Calculated properties

When the removal of one surface atom as RhCl3(g) on initially unpassivated rhodium (111) surface with chlorine adsorbed to an areal density of 8.0 atoms/nm² (0.75 nm² supercell) is calculated with rev-vdW-DF2//r2SCAN+rVV10 (remark: not checked against measurements; an upper bound; r2SCAN+rVV10's magnetism here may be an artefact), the ΔE_removal at the most favorable site found, with any ligands drawn from the surface is 5.43 eV.
We ran rev-vdW-DF2 on HCHO on CH₂CHCHCH₂-precovered Mo(110) (1.8 CH₂CHCHCH₂/nm²) (supercell area of 1.12 nm²) (remark: the layer has a lower arrangement that the search missed) and found that its adsorbate net charge from Bader charge analysis is -1.01 e, its ΔΦ (after minus before adsorption) is -0.08 eV and its ω_max of the adsorbate (harmonic) is 2917 cm-1.
We ran ωB97M-V//r2SCAN+rVV10 on HNMe2 adsorbed on α-quartz SiO2(0001) with 9.7 F per nm² (intact molecule, surface coverage 0.70 nm^-2) (remark: not checked against measurements) and found that its electronic adsorption energy ΔE_ads, exothermic negative is -0.93 eV.
When an O atom (neighbours Ga at 1.80 Å (which has 4 O), In at 2.02 Å (6 O), In at 2.22 Å (7 O)) in In-Ga-O in the amorphous phase (In:Ga at. ratio 1:2) (no defects, quench #7, broadening = 1 eV, energy calibrated to expt. ZnO peak) is calculated with LAK with a full core hole on r2SCAN geometries (remark: such values missed their lab check; a learned potential made the glass), the O K-edge absorption threshold (taken at a cross-section of 0.25 Mb) is 531.73 eV, the O K-edge absorption centroid position in the 528–548 eV window is 538.74 eV, the energy position of peak 1 of 3 in the O K-edge X-ray absorption near-edge structure is 533.1 eV, the position of the 2nd of 3 oxygen K-edge absorption peaks is 535.4 eV and the energy of the 3rd of 3 peaks in the O K-edge XAS spectrum is 540.0 eV.
We ran HSE06 on r2SCAN+rVV10 geometries on magnesium-doped Hf₀.₅Zr₀.₅O₂, antipolar orthorhombic phase (Pbca), 6.25% of cation sites doped, 3.12% of oxygen sites vacant as compensation (in-plane lattice fixed to the polar phase's (001) plane at -2% biaxial strain, most stable orientation of this phase, one Hf₁₅Zr₁₅Mg₂O₆₂ special quasirandom structure) (remark: not checked against measurements) and found that its total energy difference with respect to the Pca2_1 ferroelectric film is -41.8 meV per formula unit.
We ran binary-encounter-Bethe (BEB) theory on Hartree-Fock orbitals with an ωB97M-V threshold on gaseous Si(nPr) (name: propylsilicon) (remark: this method missed its lab check) and found that its peak total electron-impact ionisation cross-section is 12.3 Å².
We ran r2SCAN meta-GGA on an O atom (neighbours Zn at 2.01 Å (which has 5 O), In at 2.20 Å (6 O), In at 2.21 Å (6 O), In at 2.22 Å (4 O); 2.66 Å from the defect) at an O vacancy holding two H (charge 0; as two H on metals; the missing O was bonded to 3 In and 1 Zn; nearest metals In at 2.0 Å, Zn at 2.1 Å, In at 2.2 Å, In at 2.3 Å and Zn at 3.6 Å) in amorphous InGaZnO_x (In/Ga/Zn molar ratio 2/1/2) (remark: not checked against measurements; a learned potential made the glass; with the core hole its sign may differ) and found that its initial-state O 1s core-level shift (CLS) from the mean O binding energy in the defect-free film is -0.21 eV and its O 1s binding energy shift without final-state effects, relative to the same atom in the absence of the defect is -0.30 eV.
We ran rev-vdW-DF2 on H adatom on Al-terminated RuAl(100) at an H precoverage of 16.1 nm⁻² (supercell area of 1.61 nm²) (remark: the layer rearranges into a higher form than its reference, and a lower one may exist) and found that its adsorbate net charge from Bader charge analysis is -0.44 e, its ΔΦ (after minus before adsorption) is 0.23 eV and its ω_max of the adsorbate (harmonic) is 1761 cm-1.
When a 4-atom Zn cluster on bare rutile TiO2(110) (unreacted with the surface) is calculated with HSE06+D3(BJ)//r2SCAN+rVV10 (remark: the same calculation in r2SCAN+rVV10 missed its lab check; the program warned about an electronic state; depends on the slab's thickness; the flat form isn't level), the E(heaped or upright) − E(flat-lying) is 0.51 eV.
We ran r2SCAN on HSE06 geometries on Si_La in hexagonal lanthanum oxide (charge 0, spin 1/2, about Cs symmetry, nucleus: O with 4 La at 2.33 to 2.44 Å, 2.44 Å from the atom with the most spin, mean of 2 alike) (remark: this charge is never the stable one; probably depends on the cell's size; in a test radical the isotropic part was over 25% off the all-electron value) and found that its isotropic hyperfine parameter a for ¹⁷O is -4.56 MHz and its ¹⁷O anisotropic hfi parameter (A∥ − a)/2 is -4.20 MHz.
When the dissociation of adsorbed CH₃OH into adsorbed CH₂OH and H on Cl-precovered Ir(111) (7.8 Cl atoms per nm²) (supercell area of 1.03 nm²) is calculated with optB88-vdW//rev-vdW-DF2 (remark: the same calculation in rev-vdW-DF2 missed its lab check on clean surfaces' barriers; the barrier may be too high, as the path starts above the reactants' lowest state; the layer rearranges into a higher form than its reference, and a lower one may exist; the search may have missed a lower arrangement of the layer), the saddle-point energy with respect to the gaseous reactant is 0.46 eV and the transition-state energy relative to that on the clean surface, both referenced to the gas phase is 0.37 eV.
We ran G0W0@ωB97X-D3(BJ)//ωB97X-D3(BJ) on gaseous GeH2(NHMe2) (name: (dimethylamine)dihydridogermanium) (remark: not checked against measurements) and found that its BE of occupied level 10 (levels counted from the highest, degeneracies grouped) is 22.2 eV, its BE of occupied level 11 (levels counted from the highest, degeneracies grouped) is 24.0 eV and its BE of occupied level 12 (levels counted from the highest, degeneracies grouped) is 29.7 eV.